[WO(C₂O₄)₃]²⁻ dianion in the aqueous phase, pentagonal bipyramidal, singlet, ligand bound by 6 carboxyl O; ligand, in any protonation state: oxalate by ωB97M-V/SMD//B3LYP-D4 with no outer waters → WBI_min(W–O_carboxyl) 0.40, highest W–O(carboxyl) Wiberg bond order 0.57, Wiberg bond order between W and the oxo ligand 1.91